Simulation summary

At the BEEF-vdW on rev-vdW-DF2 geometries level, an ordered monolayer of the amine C8H19N (R-NH2 → RNH2*, R = octyl) on bare Au(111) surface (3.92 molecules/nm², 2 per cell) (remark: not checked against measurements; without the herringbone reconstruction) shows a surface work function prior to functionalisation of 5.39 eV.

According to r²SCAN+rVV10 on rev-vdW-DF2 geometries, an ordered monolayer of the phosphonic acid C18H39O3P (R-PO(OH)2 → RPO3H* + ½ H2, R = octadecyl) on bare Ir(111) surface (5.24 molecules/nm², 1 per cell) (remark: not checked against measurements) has a surface work function prior to functionalisation of 5.64 eV.

At the BEEF-vdW on rev-vdW-DF2 geometries level, an ordered monolayer of the thiol C18H38S (R-SH → RS* + ½ H2, R = octadecyl) on clean Ta-terminated θ-TaN(0001) (5.38 molecules/nm², 2 per cell) (remark: not checked against measurements) shows a surface work function prior to functionalisation of 5.25 eV.